Calculated properties

Task: estimate the HSE06 on r2SCAN+rVV10 geometries result for wurtzite GaN co-doped with Be (8.33% of cation sites) and Si (8.33% of cation sites) (zero stress, one Ga₄₀Be₄Si₄N₄₈ SQS supercell, best unconstrained minimum-energy path found for switching 48 f.u.) (remark: not checked against measurements).
Answer: polarisation switching barrier 95.9 meV per formula unit

Q: What does HSE06 on r2SCAN geometries give for a Ga atom (bonded to 4 O; 3.94 Å from the defect) at an O vacancy with one H 3.5 Å away (charge -1; as H on metal; the missing O was bonded to 1 In and 2 Ga; the metals nearest to the vacant site are In at 1.5 Å, Ga at 1.7 Å, In at 2.6 Å, Ga at 2.9 Å and Ga at 3.2 Å) in In-Ga-Zn oxide (amorphous, 1:2:1 metal atomic ratio) (remark: such values missed their lab check; a learned potential made the glass; metals trap two of the electrons, and in HSE06 such forms are almost never as stable as charge +1)?
A: The ⁷¹Ga C_Q is 22.7 MHz.

Task: estimate the RPBE result for Sn (I4₁/amd, #141) (β-Sn-type lattice sheared on (010) toward [100], with every other stress component relaxed) (remark: not checked against measurements; the structure may change to another form before the highest stress).
Answer: γ_eng at τ_peak 13.1 %

Task: estimate the optB88-vdW on rev-vdW-DF2 geometries result for an ordered monolayer of the thiol C12H23F3S (R-SH → RS* + H*, R = 12,12,12-trifluorododecyl, H* on a surface anion) on bare rutile TiO₂(110) (Γ = 3.92 molecules nm⁻², 3/cell) (remark: this kind of calculation missed its lab check; sensitive to the slab's thickness; such changes were mostly too negative; not every molecule is bonded to the surface; protons moved, so the layer isn't quite the equation's product).
Answer: work function change upon coating (vacuum level shift, no band bending) 1.27 eV

Task: estimate the HISS result for Zn incorporated on the Si sublattice in zinc-blende Si₀.₅Ge₀.₅ (alloy with ordered site occupancy, spin-only moment 2 μ_B at charge state 0, 1 μ_B at charge state -1) (remark: the spin is unsure; the carrier changes its orbital on the way; a real capture probably passes through an excited state; from an extrapolated curve; such barriers missed their lab check, and real ones can be far lower).
Answer: classical hole trapping barrier from configuration-coordinate potential energy curves, defect charge -1 before capture 0.17 eV

Q: What does HSE06 on r2SCAN geometries give for an H atom (of a hydroxyl; nearest O at 0.980 and 1.84 Å; its O has Zn at 1.88 Å (which has 4 O), In at 2.11 Å (6 O)) at interstitial H (charge -1; as a hydroxyl; nearest metals Zn at 2.3 Å, Ga at 2.5 Å, In at 2.7 Å, In at 3.0 Å and Ga at 3.1 Å) in In-Ga-Zn oxide (amorphous, 2:3:1 metal atomic ratio) (remark: such values missed their lab check, which had only other elements; a learned potential made the glass; it may ionize in a larger cell; metals trap two of the electrons, and in HSE06 such forms are almost never as stable as charge +1; includes a lasting rearrangement of the glass)?
A: The ²H quadrupole coupling constant C_Q is 0.247 MHz and the asymmetry parameter η of the electric field gradient tensor is 0.06.

Q: What does HSE06 give for a pair made of substitutional Se and substitutional Au in Si (most stable geometry for each charge state) (remark: the spin is unsure)?
A: The ΔE_form at ε_vol = -1.5% (hydrostatic), q = +1, E_F at VBM is 83 meV, the ΔE_form at ε_vol = +1.5% (hydrostatic), q = +1, E_F at VBM is -83 meV, the ΔE_f at -2% biaxial strain in the (001) plane, lowest-energy defect orientation, q = +1, E_F = E_VBM is 199 meV, the ΔE_f at +2% biaxial strain in the (001) plane, lowest-energy defect orientation, q = +1, E_F = E_VBM is 0 meV, the E_form(ε = -1%) − E_form(ε = 0), uniaxial σ ∥ [110], q = +1, E_F = E_V, lowest-energy orientation is 76 meV and the E_form(ε = +1%) − E_form(ε = 0), uniaxial σ ∥ [110], q = +1, E_F = E_V, lowest-energy orientation is -23 meV.

Q: What does PBE0-D3(BJ)/SMD//B3LYP-D4 give for the aqueous cleavage of the Si-P bond of Si(OH)3-PH2 (a cluster model of phosphorus-doped silicon) by HF (3 extra explicit H2O, [etchant] = 1 M, associative pathway) (remark: this method missed its lab check; the change with temperature is unreliable)?
A: The log10 of the Eyring rate constant per bond (s⁻¹) at 80 °C and 1 M etchant is 2.2.

Q: What does PBEsol on r2SCAN geometries give for Nb_i in amorphous Mo₂C (relaxation started from the biggest holes in the network, averaged over sites) (remark: not checked against measurements; a learned potential made the glass)?
A: The solution energy with respect to elemental bulk Nb is 0.44 eV.

Task: estimate the RPBE//rev-vdW-DF2 result for the elementary step HCOOH* → HCOO* + H* on the Ru(0001) surface precovered by 1.9 chd nm⁻² (1.59 nm² cell, chd: 1,3-cyclohexadiene) (remark: the clean surface's cell may differ in width).
Answer: change in transition-state energy from the clean surface, with both energies relative to the gas 0.13 eV

Task: estimate the B3LYP-D4/C-PCM result for Sc–O bond cleavage by H₃PO₄ in the scandium silicate cluster model Sc(OH)₂(H₂O)-OSi(OH)₃ in aqueous solution (1 M etchant, 3 more waters treated explicitly, bond from the metal to the incoming group forms first) (remark: this method missed its lab check; the metal has fewer neighbors than in many solids, so may react far more easily than its film; the metal may hold too few waters; ωB97M-V's barriers on metals are below measured ones; forms with a further bridge, which can be much lower, were left out).
Answer: Gibbs free energy increase at 25 °C between the two points that define the ωB97M-V barrier 54.3 kJ/mol

Q: What does HSE06-D3(BJ)//r2SCAN+rVV10 give for the etch step CH3Cl(g) → CH3 (on 1 As) + Cl (on 1 In) (CH3Cl breaking its C-Cl bond) on bare In0.5Ga0.5As(110) (1.46 nm² cell) (remark: not checked against measurements; the alloy is an ordered stand-in)?
A: The adsorption energy of the pre-reaction complex (negative if exothermic) is -0.61 eV and the product energy minus the sum of the isolated reactant energies is -1.52 eV.

Q: What does HSE06 on r2SCAN geometries give for an O atom (bonded to 2 Ga and 1 Zn; 3.54 Å from the defect) at interstitial H (charge -1; as a hydroxyl; nearest metals Zn at 2.5 Å, Zn at 2.6 Å, Ga at 2.7 Å, Zn at 2.7 Å and Ga at 2.7 Å) in amorphous Ga-Zn oxide (Ga:Zn = 1:2) (remark: such values missed their lab check; a learned potential made the glass; metals trap two of the electrons, and in HSE06 such forms are almost never as stable as charge +1; includes a lasting rearrangement of the glass)?
A: The ¹⁷O C_Q is 5.01 MHz.

Task: estimate the r2SCAN+rVV10 result for the reaction Zr-O + CH3OH → Zr-OCH3 + H-O of one molecule with one Zr-O bond in glassy ZrO2 (breaking one 2.02 Å bond, chosen for its low saddle-point energy, between an attacked Zr with 6 O ligands and a leaving O linking 3 Zr at 130° and 132° to the bond) (remark: this method missed its lab check on reaction energies; a learned potential made the glass; other bonds change too; the search is unsure in glasses with a metal; the attacked bond doesn't fully break).
Answer: ΔE_r with respect to the isolated gas molecule and the empty glass host (exothermic if < 0) 0.24 eV

Task: estimate the LDA on rescaled PBEsol geometries result for a (557)-oriented surface of Co (Fm3̄m, #225) (miscut from (111), without reconstruction) (remark: not checked against measurements).
Answer: surface energy γ 3.0 J/m²
Experiment gives Co (Fm-3m) a mean surface energy of 2.282 J/m² (high temperature, near melting point).

Q: What does HSE06 give for a pair made of the H interstitial and N incorporated on the O sublattice in polar orthorhombic HfO₂ (Pca2₁, #29) (charge +1, spin 1/2, on the O site with 3 Hf at a mean 2.10 Å, about C1 symmetry, nucleus: O with 4 Hf at 2.12 to 2.31 Å, 2.56 Å from the atom with the most spin) (remark: this charge is never the stable one; the electron may be partly the host's own)?
A: The net p-electron spin within the atom's projector augmented-wave sphere is 0.025 electrons.

Task: estimate the r²SCAN result for I trapped at a vacancy of Si in RuSi (Pm3̄m, #221) (I coordinated by 8 Ru and 6 Si) (remark: not checked against measurements; the small cell strains the interstitial, raising its energy).
Answer: vacancy trapping energy of interstitial iodine neglecting zero-point energy (positive when trapping is favorable) 6.22 eV and E_bind(I_i–vacancy) incl. ZPE (attraction positive) 6.22 eV

Task: estimate the HISS result for an O vacancy near the interface of HfO2/SiO2 on Si(001) (model 2) (second SiO₂/HfO₂ interface (3), 2.8 Å into the amorphous SiO₂, at a site bonded to 2 Si) (remark: one site in one model; one charge is only metastable; the carrier is trapped on other atoms nearby; its rebonding leaves an atom further out short of a bond; the defect moves or rebonds away from this site; not converged with the cell's size; the same calculation in HSE06 missed its lab check).
Answer: +1/0 CTL with respect to the VBM of Si -1.77 eV

Q: What does transition-state theory on r2SCAN+rVV10 give for the reaction B(C2H5)3(g) → B(C2H5)2* + C2H5* (dissociative adsorption; B(C2H5)2 goes to the Al adatom and C2H5 to the Al rest atom) at an adatom and the nearest rest atom (bare Al and bare Al) on bare AlN(0001) with a (2×2) Al adatom reconstruction (A_cell = 1.00 nm²) (remark: this method missed its lab check on barriers)?
A: The log10 of the rate constant (s⁻¹) for reaction from the adsorbed state at 1100 °C is 10.9, the log10 of the rate constant (s⁻¹) for reaction from the adsorbed state at 1350 °C is 11.3 and the log10 of the rate constant (s⁻¹) for reaction from the adsorbed state at 1600 °C is 11.6.

Task: estimate the r²SCAN result for Au at an Cu site in a-Cu₅₀Zr₅₀ (averaged over sites) (remark: not checked against measurements; a learned potential made the glass; sites were chosen for an easy hop of the host's atom).
Answer: energy gained on bringing a Cu vacancy from far away to a neighbouring site 0.21 eV

Q: What does optB88-vdW//rev-vdW-DF2 give for the decomposition of adsorbed CNH to adsorbed CN and adsorbed H on silicon-terminated HfSi(210) (indexed with b < c < a) (remark: the same calculation in rev-vdW-DF2 missed its lab check)?
A: The E_TS − E_IS, with the adsorbed reactant as initial state is 1.00 eV.

Q: What does r²SCAN give for an ordered alloy with Rh on 1 of 16 Cu sites in Cu (Fm3̄m, #225) (neutral Cu₁₅Rh cell with Im-3m symmetry, [110] tension, lateral contraction and shears free to relax)?
A: The lateral strain ε_lat parallel to [001] at 10% axial extension is -10.2 %.

Task: estimate the RPBE ΔSCF on r2SCAN+rVV10 geometries result for an F atom (bonded to Ta, and to Ir of the surface; one of 2 alike) of intact adsorbed TaF5 on clean Ir(111) (at a coverage of 0.98/nm²) (remark: its lab check passed, but had no case like this).
Answer: F 1s core-level binding energy relative to E_F (calibrated against one experimental peak) 683.93 eV

Task: estimate the HSE06 result for near-interface N_O plus H in an a-Al₂O₃/a-InGaZnO₄ stack (2.7 Å deep in a-Al₂O₃, measured from interface 1) (remark: one site in one model; includes a wider rearrangement of the stack; not checked against measurements).
Answer: E_b (positive if bound) vs. interstitial H 5.2 Å into amorphous Al₂O₃, E_F at the conduction band minimum of amorphous InGaZnO₄ 0.54 eV